Computed values

- bare (110)-oriented tungsten surface, surface W atom (bonded to 10 W, and to 2 C and Pt of the adsorbate; 0.1 Å above the adsorbate-free surface's top heavy atom) beside intact adsorbed Pt(MeCp)Me3, surface coverage 0.88 nm⁻²: r2SCAN ΔSCF on r2SCAN+rVV10 geometries (remark: its lab check passed, but had no case like this; partly dissociated, with a bond stretched by over 18%; at best metastable, as a reacted form is lower) core-level W 4f7/2 binding energy (from the Fermi level, calibrated to one measured line) 31.64 eV, core-level W 4f7/2 binding-energy shift (relative to the substrate's own line) 0.25 eV, initial-state part of the W 4f7/2 shift (relative to the substrate's own line) 0.37 eV, final-state (screening) part of the W 4f7/2 shift (relative to the substrate's own line) -0.12 eV